[PBE+D3(BJ)] PbTl2GeTe2, 2D slab: density of states within about 0.2 eV of the Fermi level = 0.054 states/eV per atom
[DFT (PBE)] TaS2, 2D slab, double layer, 180° relative rotation, S facing a hollow of the other layer: density of states within about 0.2 eV of the Fermi level = 0.738 states/eV per atom
[DFT (PBE)] YCl, 2D slab: density of states within about 0.2 eV of the Fermi level = 1.577 states/eV per atom
[DFT-LDA] FeBr2, sheet, two layers, turned 180°, Br over Br: density of states within about 0.2 eV of the Fermi level = 0.872 states/eV per atom, spin polarisation near the Fermi level = -99.99 %, largest spin moment on one atom = 3.479 μB, binding energy of the two layers = 0.097 J/m²
[DFT-LDA] HfSTe, 2D slab, bilayer, 180° twist, S on top of S: density of states within about 0.2 eV of the Fermi level = 0.240 states/eV per atom
[vdW-DF-cx] TiSSe, 2D slab, bilayer, 180° twist, Se on top of S: density of states within about 0.2 eV of the Fermi level = 0.240 states/eV per atom, binding energy of the two layers = 0.266 J/m²
[r2SCAN+D3(BJ)] Ge2P2Te, 2D slab, parallel bilayer, P-on-P stacking: density of states within about 0.2 eV of the Fermi level = 0.247 states/eV per atom
[PBE+D3(BJ)] SbGaSe2Te, 2D slab, bilayer, 180° twist, Se on top of Se: density of states within about 0.2 eV of the Fermi level = 0.150 states/eV per atom, binding energy of the two layers = 0.441 J/m²